* Sr$_3$ScRhO$_6$ (R$\bar{3}$c, #167), La$_{\mathrm{Sr}}$, 1 of 12 replaced: r2SCAN+D3(BJ)-ATM total magnetic moment per cell 1 Bohr magnetons, largest local spin magnetic moment μ$_{spin}$ 0.354 Bohr magnetons
* Ba$_2$SrCaSe$_4$ (P2/m, #10), As$_{\mathrm{Se}}$ (next to 3 Ba, 2 Ca and 1 Sr), 1 of 24 replaced: DFT (PBEsol) total magnetic moment per cell 1 Bohr magnetons, largest local spin magnetic moment μ$_{spin}$ 0.497 Bohr magnetons
* ZrCrB (P4/nmm), neutral Zr vacancy, 24-atom cell: DFT (r2SCAN) (remark: doubtful) total magnetic moment per cell 1.836 Bohr magnetons
* BaZrSiO$_5$ (C2/c, #15), neutral H$_{\mathrm{i}}$, 32 atoms per supercell: DFT (LDA) total magnetic moment per cell 1 Bohr magnetons
* Hf4CrN3 (P63/mmc), C substituting for N (site 2 of 2), 16.7% C: rMGGAC (remark: doubtful) total magnetic moment per cell 5.298 Bohr magnetons
* SrAlNbO$_5$ (C2/c, #15), Sn$_{\mathrm{Nb}}$, 1 of 4 replaced: DFT (r2SCAN) total magnetic moment per cell 1 Bohr magnetons, largest local spin magnetic moment μ$_{spin}$ 0.117 Bohr magnetons
* LaBiAl2O6 (Imm2), P substituting for O (site 2 of 3), 4.17% P: DFT (PBEsol) total magnetic moment per cell 1 Bohr magnetons, largest local spin magnetic moment μ$_{spin}$ 0.229 Bohr magnetons
* K2MnGeF6 (R-3), In substituting for Ge, 1 in 4: r2SCAN+rVV10 total magnetic moment per cell 19 Bohr magnetons, largest local spin magnetic moment μ$_{spin}$ 4.377 Bohr magnetons